At the DFT (r2SCAN) level, ordered AlAs0.5Sb0.5 in P3m1 shows an aggregate shear-wave velocity VS of 3.033 km/s and a θD^el of 338.2 K.